First-principles data

(100) rock-salt lead selenide surface (No. 225)
functional: r²SCAN+rVV10
surface energy: 0.4 J/m²

(001) tetragonal AgCu2S4Sb surface (No. 121)
functional: r²SCAN+rVV10
surface energy: 0.5 J/m²

(310) orthorhombic dicalcium aluminate surface (No. 46)
functional: r²SCAN
remark: may be polar
surface energy: 1.6 J/m²

AgIn2AsSe2 (I-4m2), (001) surface
functional: r²SCAN+rVV10
surface energy: 0.3 J/m²

(111) rock-salt lead polonide surface
functional: r²SCAN+rVV10
surface energy: 0.4 J/m²

(120) orthorhombic SeSi2 surface (No. 40)
functional: r²SCAN
surface energy: 0.5 J/m²

(101) tetragonal OSeZn2 surface (No. 122)
functional: r²SCAN
surface energy: 0.7 J/m²

monoclinic NbMo4 intermetallic (No. 12), (100) surface plane
functional: r²SCAN
surface energy: 3.1 J/m²